Formula  Symmetry  Theory  Energy relative to the R3m phase [meV per atom]
3C-SiC  F-43m  PBE  0.57